DFT results

Formula	Symmetry	System	Method	Remark	Result
PtMg₂O₄	Imma, orthorhombic	-	r²SCAN+rVV10	-	calculated minimum vertical band gap 1.566 eV
KCsH₄N₂	Pm, monoclinic	-	DFT-PBEsol	-	a 5.141 Å; b-axis length 4.057 Å; unit cell dimension c 6.333 Å; volumetric mass density 2.641 g/cm3; mean nearest-neighbour (NN) spacing 1.490 Å; β angle of the conventional unit cell 103.7 °
HfVW2	Cmmm	on the lattice of NbVW2	DFT-HSE06	-	average DOS within approximately ±0.2 eV of the Fermi level 0.746 states/eV per atom; mean Fermi velocity ⟨vF⟩ 4.792 10⁵ m/s
SnK₂Se₃	P-1, triclinic	ε_biax = -1.5% in the (001) plane, all other strains zero	DFT-HSE06	-	calculated electronic band gap 2.6 eV
CdSiP₂	I-42d, tetragonal	[100] axis strained by +1.5%, remaining dimensions unchanged	DFT-r2SCAN	without LO-TO splitting	highest optical phonon frequency at Γ 469 cm-1
Ga₃AlRh₆Fe₂	I4mm, tetragonal	-	DFT-r2SCAN	-	average volume per atom 13 Å³/atom
BGa₂As₂Sb	P3m1, trigonal	-	WC	-	average volume per atom 21 Å³/atom
NiCd	Pnma	-	SevenNet-0 (machine-learned potential)	-	formation energy per atom 0.1 eV/atom
AlB₂N₃	Imm2, orthorhombic	-	optB88-vdW	-	average volume per atom 7 Å³/atom
Zn₅Hg₃S₅Se₃	P3m1, trigonal	-	PET-OMAD-S (machine-learned potential)	-	elastic constant C44 20.91 GPa; Poisson's ratio from the Hill-averaged bulk and shear moduli 0.334; longitudinal wave velocity of the polycrystalline aggregate 3.906 km s⁻¹; transverse elastic wave velocity in the polycrystal 1.949 km s⁻¹; Debye temperature from elastic constants 230.6 K
NiCuMoTi₃	I4/mmm, tetragonal	+2% equibiaxial strain in (110)	DFT-PBEsol	-	lowest Γ-point phonon frequency excluding acoustic modes (imaginary reported as negative) -46.96 cm-1
In₂CuAgAu₂	C2, monoclinic	-	DFT-r2SCAN	without LO-TO splitting	highest optical phonon frequency at Γ 210 cm-1